Simulation summary

HSE predicts that a substitutional S dopant next to the vacancy in Si-I (charge -1, spin 1/2, about Cs symmetry, nucleus: S with 3 Si at 2.31 Å, part of the defect, 3.76 Å from the atom with the most spin) (remark: sensitive to the k-mesh; rough, as it's sensitive to the k-mesh; the isotropic part lacks core polarization) has a ³³S A-tensor eigenvalue with the smallest absolute value of -0.69 MHz, a ³³S principal hyperfine coupling constant of intermediate magnitude of -1.20 MHz and a sulfur-33 hyperfine interaction principal value of greatest magnitude of -1.50 MHz.